Calculations on Ag2SeS3 (#9) with PBEsol yield a hole mass (harmonic mean over directions) of 1.155 m_e. With PBEsol, we obtain for In3GaV4O16 (#5) a hole mass (harmonic mean over directions) of 1.176 m_e and an energy of mixing from InVO4 and GaVO4 in the P2/c structure of 10.36 meV/atom. Calculations on Y2Sc6AlGaN10 (#5) with HLE17 yield a hole mass (harmonic mean over directions) of 0.440 m_e. With PBEsol, we obtain for Ti2Ni2AlBi (#122) (remark: doubtful) a hole mass (harmonic mean over directions) of 1.195 m_e.